Task: estimate the SCAN+rVV10 result for SnSiGe$_2$ [Pmm2] (-2.4% [100] uniaxial strain).
Answer: computed E$_g$ 0.00 eV

Task: estimate the DD-r2SCANH result for SiSSe [C2/m] (biaxial ε$_∥$ = -1.5%, (001) plane).
Answer: computed minimum direct band gap 4.681 eV